Formula & Space group & Case & Method & Remark & Result \\
\hline
diamond cubic Si & Fd-3m & Zn on Si's site next to a vacancy of Si, net spin 0 μB at charge 0 and 1 μB at charge -1 & HSE06 & it has rearranged away from the named sites & mass-weighted displacement ΔQ between charge states 0 and -1 0.85 amu^½ Å; max. atomic displacement, 0/-1 0.04 Å \\
amorphous InGaZnO4 of low density (4.75 g/cm³) & - & O atom (bonded to 4 Zn; 3.72 Å from the defect) at an O vacancy holding one H (charge +1; as H on metal; the missing O was bonded to 1 In and 3 Zn; nearest metals Zn at 1.9 Å, In at 1.9 Å, Zn at 2.0 Å, Zn at 3.1 Å and Zn at 3.2 Å) & HSE06 on r2SCAN geometries & such values missed their lab check; a learned potential made the glass & ¹⁷O quadrupolar coupling constant C_Q -2.83 MHz \\